DFT results

compound & space group & system & theory & remark & isotropic ³¹P hyperfine coupling constant [MHz] & dipolar ³¹P hyperfine coupling T (A∥ = A_iso + 2T) [MHz] \\
\hline
InP & - & O_P, charge 0, spin 1/2, about Td symmetry, nucleus: P with 4 In at 2.56 Å, 7.23 Å from the atom with the most spin, mean of 12 alike, the lower in isotropic coupling's size of 2 such & DD-PBE0 on HSE06 geometries & the isotropic part lacks core polarization & 3.55 & 0.34 \\
zinc-blende GaP & F-43m & interstitial Ga, charge +2, spin 1/2, about Td symmetry, nucleus: P with 4 Ga at 2.34 to 2.37 Å, 5.96 Å from the atom with the most spin, mean of 12 alike & PBEsol on HSE06 geometries & the isotropic part lacks core polarization; in a test radical the isotropic part was over 25% off the all-electron value & 6.60 & 3.03 \\
α-quartz SiO2 & P3_221, No. 154 & (P_Si–P_Si) defect complex, charge +1, spin 1/2, about C1 symmetry, nucleus: P with 4 O at 1.50 to 1.55 Å, part of the defect, 3.19 Å from the atom with the most spin & HSE06 hybrid DFT & this charge is never the stable one; the isotropic part lacks core polarization & 34.5 & 7.80 \\
4H-SiC & - & (F_C–P_Si) defect complex, 4H polytype, charge +1, spin 1/2, on the hexagonal site of Si and the quasi-cubic site of C, about C1 symmetry, nucleus: P with 3 C at 1.84 to 1.87 Å, part of the defect, 3.23 Å from the atom with the most spin & r2SCAN on HSE06 geometries & the isotropic part lacks core polarization & 609 & 32.2 \\